We ran r2SCAN meta-GGA on Hf4IrGa3 (Pmm2) and found that its volume-normalized absorption cross section of a small nanosphere in water (400–700 nm) is 17 μm²/μm³ and its volume-normalized absorption cross section of a small nanosphere in water (700–1350 nm) is 4.6 μm²/μm³.
We ran r2SCAN meta-GGA on ScNi2Si (P63/mmc) and found that its reflectance at 450 nm is 44 %, its reflectance at 550 nm is 40 %, its reflectance at 633 nm is 41 % and its reflectance at 650 nm is 41 %.